Calculated properties

formula  space group  functional  modulus of rigidity [GPa]  Young's modulus E [GPa]
triclinic IrSi$_5$P$_3$  P1  r2SCAN  96  231
orthorhombic BaNb$_2$O$_4$  P2$_1$2$_1$2$_1$  r2SCAN  65  171
Sr2NdTaO6  P21/c  r2SCAN  69  178
trigonal Rb$_2$BaSc$_9$Hf$_6$N$_{18}$  P$\bar{3}$1m  r2SCAN  125  306